Calculated properties

1. H interstitial in amorphous In-Ga-Zn-O (In:Ga:Zn = 2:1:2), simulation cell of 161 atoms, sample ID 2: r2SCAN + transition-state theory (remark: a learned potential made the glass; not checked against measurements) ratio of the proton's diffusivity to the deuteron's (at 100 °C) 1.3, ratio of the proton's diffusivity to the deuteron's (at 200 °C) 1.4, ratio of the proton's diffusivity to the deuteron's (at 300 °C) 1.4, ratio of the proton's diffusivity to the deuteron's (at 400 °C) 1.3
2. a-InGaZnO₄:H_i, simulation cell of 168 atoms, sample ID 7: r2SCAN + transition-state theory (remark: a learned potential made the glass; not checked against measurements) ratio of the proton's diffusivity to the deuteron's (at 100 °C) 2.3, ratio of the proton's diffusivity to the deuteron's (at 200 °C) 2.0, ratio of the proton's diffusivity to the deuteron's (at 300 °C) 1.8, ratio of the proton's diffusivity to the deuteron's (at 400 °C) 1.7
3. H interstitial in amorphous In-Zn-O (In:Zn = 5:1), simulation cell of 174 atoms, sample ID 2: r2SCAN + transition-state theory (remark: a learned potential made the glass; not checked against measurements) ratio of the proton's diffusivity to the deuteron's (at 100 °C) 2.9, ratio of the proton's diffusivity to the deuteron's (at 200 °C) 2.2, ratio of the proton's diffusivity to the deuteron's (at 300 °C) 1.9, ratio of the proton's diffusivity to the deuteron's (at 400 °C) 1.8
4. H interstitial in amorphous In-Ga-Zn-O (In:Ga:Zn = 1:4:1), simulation cell of 174 atoms, sample ID 7: r2SCAN + transition-state theory (remark: a learned potential made the glass; not checked against measurements) ratio of the proton's diffusivity to the deuteron's (at 100 °C) 1.5, ratio of the proton's diffusivity to the deuteron's (at 200 °C) 1.5, ratio of the proton's diffusivity to the deuteron's (at 300 °C) 1.5, ratio of the proton's diffusivity to the deuteron's (at 400 °C) 1.5